When a Zn atom (neighbours O at 1.92, 2.04, 2.05 and 2.07 Å; nearest metal Zn at 2.84 Å; 3.98 Å from the defect) at an O vacancy (charge +1; the missing O was bonded to 1 Ga and 2 Zn; nearest metals Zn at 1.7 Å, Zn at 1.8 Å, Ga at 2.5 Å, Zn at 2.7 Å and Zn at 2.8 Å) in amorphous gallium zinc oxide with an atomic Ga:Zn ratio of 1:5 is calculated with LAK on r2SCAN geometries (remark: not checked against measurements; a learned potential made the glass; the isotropic part lacks core polarization; this form is never the stable one in HSE06), the contact hyperfine coupling to the Zn-67 nucleus is 8.1 MHz, the ⁶⁷Zn hyperfine coupling Axx (smallest-magnitude principal value) is 7.7 MHz, the intermediate-magnitude principal component of the zinc-67 hyperfine interaction is 8.1 MHz and the principal ⁶⁷Zn hyperfine coupling constant of largest magnitude is 8.5 MHz.

When Al(CH₃)Cl₂ adsorbed on the Ni(111) surface is calculated with rev-vdW-DF2 (remark: this method missed its lab check on binding energies; a bond is so stretched that an adsorbate may be little more than its pieces; some starts fell apart, so it may be short-lived), the adsorption Gibbs free energy ΔG_ads(T, p) at T = 200 °C and p = 10 Pa, harmonic approximation is -0.52 eV, the adsorption Gibbs free energy ΔG_ads(T, p) at T = 300 °C and p = 10 Pa, harmonic approximation is -0.27 eV and the adsorption Gibbs free energy ΔG_ads(T, p) at T = 400 °C and p = 10 Pa, harmonic approximation is -0.02 eV.